Simulation summary

Task: estimate the r²SCAN result for Ba3Ti3O8 (P4/mmm).
Answer: V/N 13.9 Å^3/atom

Task: estimate the r2SCAN+rVV10 result for KAgTe (Pnma).
Answer: formation energy -0.73 eV atom⁻¹